First-principles data

Q: What does SOGGA give for W substituting for Pt in VPt3 (Pm-3m) (1 in 24) (remark: doubtful)?
A: The M$_{tot}$ per cell is 9.509 Bohr magnetons.

Q: What does MS-B86bl give for a neutral iodine vacancy (VI) (site 2 of 2) in RbAuI$_{4}$O$_{12}$ (C2) (36-atom cell)?
A: The M$_{tot}$ per cell is 1 Bohr magnetons and the largest local spin magnetic moment μ$_{spin}$ is 0.389 Bohr magnetons.

Task: estimate the r²SCAN+D3(BJ)-ATM result for substitutional antimony on the sulfur site (SbS) (site 3 of 3) in In$_{7}$GaSe$_{5}$S$_{3}$ (P3m1) (1 in 12).
Answer: M$_{tot}$ per cell 0.997 Bohr magnetons and largest local spin magnetic moment μ$_{spin}$ 0.218 Bohr magnetons

Q: What does PBEsol+SOC give for a neutral nickel vacancy (VNi) (next to 4 N) in RbNiC$_{2}$N$_{2}$Br (I4/mmm) (28-atom cell)?
A: The M$_{tot}$ per cell is 1.986 Bohr magnetons, the largest local spin magnetic moment μ$_{spin}$ is 1.156 Bohr magnetons and the maximum absolute m$_{orb}$ over all atomic sites is 0.078 Bohr magnetons.